First-principles data

At the HSE level, a threefold-coordinated C atom with one dangling bond and three Si neighbours, near the interface between SiO2 and the polar (0001) and (000-1) faces of 4H-SiC (model no. 2) (1.0 Å deep in 4H-SiC, interface 2, C-face (000-1) 4H-SiC/SiO2) (remark: one site in one model) shows a net spin moment of the cell at charge 0 of 1 μ_B, a nearest-neighbour distance of the C atom (C–Si), q = 0 of 1.843 angstrom, an IAO charge on the carbon atom (q = 0) of -0.84 e and a largest Hirshfeld atomic magnetic moment, on C, in charge state 0 of 0.59 μ_B.

According to HSE, V_GaH_2 near the interface of amorphous SiO2 on amorphous InGaZnO4 (2.6 Å into the a-InGaZnO4 from interface 1) (remark: one site in one model) has a net spin moment of the cell at charge -1 of 0.00 μ_B.

According to HSE, missing O atom near the interface of a HfO2 film on Si(001) (in amorphous HfO2, 3.8 Å from interface 1 (HfO2 on the top Si(001) surface), site bonded to 4 Hf) (remark: one site in one model) has a net spin moment of the cell at charge +1 of 1 μ_B, a closest Hf–Hf distance across the vacancy at charge +1 of 3.44 angstrom and a largest Hirshfeld atomic magnetic moment, on Hf, in charge state +1 of 0.22 μ_B.

According to HSE, interstitial H at the interface between SiO2 and Si0.75Ge0.25(001) strained to the Si lattice (distance to interface 1 = 5.6 Å, in a-SiO2, CN(O) = 1 at q = +1, CN(Si) = 1 at q = -1) (remark: one site in one model; its depth differs with its charge) has a net spin moment of the cell at charge -1 of 0.00 μ_B, a nearest-neighbour distance of the H atom (H–Si), q = -1 of 1.495 angstrom and an IAO charge on the hydrogen atom (q = -1) of -0.24 e.